First-principles data

GGA-PBEsol gives orthorhombic Nd₂Ni₂Ga (Immm, no. 71) a volume of 18.5 Å^3/atom.